Calculated properties

DFT-PBEsol gives RuO2 (space group P42/mnm) a density of states within about 0.2 eV of the Fermi level of 0.580 states/eV per atom. DFT-r2SCAN predicts that Sn-site In (In(Sn)) (site 3 of 4) in SnGeSi (space group Pmm2, orthorhombic) (x_In = 25%) has a density of states within about 0.4 eV of the Fermi level of 0.110 states/eV per atom. DFT (LDA) gives the (010) surface of Bi3SbS2Te4 (space group Cm, monoclinic) (thickness t = 4.2 Å) an electron affinity of 3.82 eV. DFT-PBE predicts that a neutral O interstitial in TaTi3Si4 (space group Pmmm) (32-atom cell) has a density of states within about 0.4 eV of the Fermi level of 0.570 states/eV per atom.